Simulation summary

## AlAg$_{3}$Ge$_{2}$ [#115]
r2SCAN results
formation energy: 0.16 eV per atom

## WZrSe$_{4}$ [#11]
r²SCAN+rVV10 results
density: 7.05 g/cm³
energy above competing phases: 132 meV/atom
cohesive energy: 5.16 eV/atom
states at Fermi level: 0.24 per eV per atom

## Cu$_{2}$GeO$_{5}$ [#166]
r2SCAN results
calculated band gap: 0.79 eV

## GaV [#123]
r2SCAN results
density: 7.16 g/cm³
energy above competing phases: 31 meV/atom
cohesive energy: 4.03 eV/atom
states at Fermi level: 0.60 per eV per atom